First-principles data

When Te_Se at the ISF on the (111) plane in cubic zinc selenide (F-43m) (charge 0) is calculated with r2SCAN, the Bader charge of Te (on the site nearest the fault plane) is -0.62 e, the distance from Te to its nearest atom (on the site nearest the fault plane) is 2.594 Å, the Bader charge of Te (far from the fault) is -0.61 e, the distance from Te to its nearest atom (far from the fault) is 2.591 Å and the relaxation volume (far from the fault) is 10.9 Å³.
When Te_Cu at the ISF on the (111) plane in cubic copper (Fm-3m) is calculated with r2SCAN, the Bader charge of Te (on the site nearest the fault plane) is -0.15 e, the distance from Te to its nearest atom (on the site nearest the fault plane) is 2.619 Å, the Bader charge of Te (far from the fault) is -0.15 e, the distance from Te to its nearest atom (far from the fault) is 2.618 Å and the relaxation volume (far from the fault) is 13.4 Å³.
We ran r2SCAN on substitutional Te on the P sublattice at an anti-phase boundary on (110) in cubic indium phosphide (F-43m) (after sliding sideways from the ideal structure, charge +1) and found that its Bader charge of Te (on the site nearest the fault plane) is -0.34 e, its distance from Te to its nearest atom (on the site nearest the fault plane) is 2.506 Å, its Bader charge of Te (far from the fault) is -0.68 e and its distance from Te to its nearest atom (far from the fault) is 2.852 Å.
We ran r2SCAN on Te_Pt at the ISF on the (111) plane in cubic platinum (Fm-3m) and found that its Bader charge of Te (on the site nearest the fault plane) is 0.82 e, its distance from Te to its nearest atom (on the site nearest the fault plane) is 2.821 Å, its Bader charge of Te (far from the fault) is 0.85 e, its distance from Te to its nearest atom (far from the fault) is 2.809 Å and its relaxation volume (far from the fault) is 6.0 Å³.
When cleavage through a sheet of Te on Al sites in the (111) plane of Al (Fm-3m) (3.63 Te per nm² or 1 per 4 primitive cells of the plane, neutral cell, cut between atomic planes 2.30 Å apart, with Te on the relaxed surface after cleaving) is calculated with r2SCAN, the Bader charge of Te is -1.22 e, the shortest Te-Al distance is 2.698 Å and the height of Te above the outermost host atom is 1.40 Å.
We ran r2SCAN on Te_Rh at the unstable stacking fault along the 1/6[11-2] slip path on (111) in cubic rhodium (Fm-3m) and found that its Bader charge of Te (on the site nearest the fault plane) is 0.43 e, its distance from Te to its nearest atom (on the site nearest the fault plane) is 2.668 Å, its Bader charge of Te (far from the fault) is 0.44 e, its distance from Te to its nearest atom (far from the fault) is 2.723 Å and its relaxation volume (far from the fault) is 6.0 Å³.